DFT results

| compound | space group | functional | result |
|---|---|---|---|
| RbCdTiCl$_6$ | Cc | r²SCAN+U+rVV10 | effective density of valence states at 300 K 5.3e+20 per cm³; distance to the next valence band of its spin 0.00 eV; distance to the valence top of the other spin 1.63 eV |
| Ba$_6$Ni$_5$O$_{15}$ | R32 | r²SCAN+U | effective density of valence states at 300 K 1.6e+21 per cm³; distance to the next valence band of its spin 0.00 eV; distance to the valence top of the other spin 0.02 eV |
| FrCrBr3 | C2/m | r²SCAN+U+rVV10 | effective density of valence states at 300 K 4.8e+20 per cm³; distance to the next valence band of its spin 1.05 eV; distance to the valence top of the other spin 0.12 eV |
| TlCd$_2$MnBr$_8$ | P$\bar{1}$ | r²SCAN+U+rVV10 | effective density of valence states at 300 K 1.2e+20 per cm³; distance to the next valence band of its spin 0.02 eV; distance to the valence top of the other spin 0.07 eV |
| LaCeO$_2$Te | I4mm | DFT-r2SCAN | effective density of valence states at 300 K 1.6e+21 per cm³; distance to the next valence band of its spin 1.24 eV; distance to the valence top of the other spin 1.30 eV |
| Cs$_2$PdAuO$_4$ | Amm2 | DFT-r2SCAN | effective density of valence states at 300 K 1e+20 per cm³; distance to the next valence band of its spin 0.01 eV; distance to the valence top of the other spin 0.22 eV |
| huntite-type GdAl$_3$(BO$_3$)$_4$ | - | DFT-r2SCAN | effective density of valence states at 300 K 2.2e+21 per cm³; distance to the next valence band of its spin 0.07 eV; distance to the valence top of the other spin 0.01 eV |
| Nb$_3$P$_6$TeO$_{24}$ | R3 | DFT-r2SCAN | effective density of valence states at 300 K 6.2e+20 per cm³; distance to the next valence band of its spin 2.58 eV; distance to the valence top of the other spin 2.66 eV |
| La6RhGe2S14 | P1 | DFT-r2SCAN | effective density of valence states at 300 K 1.3e+20 per cm³; distance to the next valence band of its spin 0.87 eV; distance to the valence top of the other spin 0.79 eV |
| CsTiBr$_4$ | C2/c | r²SCAN+U+rVV10 | effective density of valence states at 300 K 5.3e+20 per cm³; distance to the next valence band of its spin 0.00 eV; distance to the valence top of the other spin 0.62 eV |
| Cu3Co3Te2O16 | P1 | r²SCAN+U | effective density of valence states at 300 K 3.1e+20 per cm³; distance to the next valence band of its spin 0.06 eV; distance to the valence top of the other spin 0.02 eV |
| Rb3EuSi2O7 | P63/mmc | DFT-r2SCAN | effective density of valence states at 300 K 7.3e+20 per cm³; distance to the next valence band of its spin 0.00 eV; distance to the valence top of the other spin 0.20 eV |
| RbPbMoF6 | Imma | r²SCAN+U | effective density of valence states at 300 K 6e+20 per cm³; distance to the next valence band of its spin 0.00 eV; distance to the valence top of the other spin 1.24 eV |
| Li$_4$MnSi$_2$O$_7$ | Cc | r²SCAN+U | effective density of valence states at 300 K 5.4e+20 per cm³; distance to the next valence band of its spin 0.00 eV; distance to the valence top of the other spin 0.91 eV |
| Zn$_3$Co$_2$Fe$_{12}$O$_{24}$ | Imm2 | r²SCAN+U | effective density of valence states at 300 K 2.3e+20 per cm³; distance to the next valence band of its spin 0.00 eV; distance to the valence top of the other spin 0.19 eV |
| BaMnRuO$_6$ | P312 | r²SCAN+U | effective density of valence states at 300 K 3.5e+19 per cm³; distance to the next valence band of its spin 0.51 eV; distance to the valence top of the other spin 0.65 eV |
| Li4MnV3O8 | C2/m | r²SCAN+U | effective density of valence states at 300 K 1.5e+20 per cm³; distance to the next valence band of its spin 0.08 eV; distance to the valence top of the other spin 0.22 eV |
| CaLa$_2$RhO$_6$ | P2$_1$/c | DFT-r2SCAN | effective density of valence states at 300 K 5.5e+19 per cm³; distance to the next valence band of its spin 0.08 eV; distance to the valence top of the other spin 0.23 eV |
| Rb2BaUSe4 | No. 10 | r²SCAN+rVV10 | effective density of valence states at 300 K 1e+20 per cm³; distance to the next valence band of its spin 0.29 eV; distance to the valence top of the other spin 0.94 eV |
| La$_3$Ga$_4$AmO$_{12}$ | Pm | DFT-r2SCAN | effective density of valence states at 300 K 8.4e+20 per cm³; distance to the next valence band of its spin 0.03 eV; distance to the valence top of the other spin 1.67 eV |
| Na$_2$Np$_2$VS$_6$ | C2/m | DFT-r2SCAN | effective density of valence states at 300 K 2e+20 per cm³; distance to the next valence band of its spin 0.09 eV; distance to the valence top of the other spin 1.64 eV |
| K3Mg2VF9 | P-3m1 | r²SCAN+U | effective density of valence states at 300 K 5.4e+21 per cm³; distance to the next valence band of its spin 0.00 eV |
| Fe$_9$Ti$_7$O$_{24}$ | P1 | r²SCAN+U | effective density of valence states at 300 K 6.8e+20 per cm³; distance to the next valence band of its spin 0.02 eV; distance to the valence top of the other spin 1.09 eV |
| CeRhTe | F$\bar{4}$3m | DFT-r2SCAN | effective density of valence states at 300 K 7e+20 per cm³; distance to the next valence band of its spin 1.29 eV; distance to the valence top of the other spin 0.57 eV |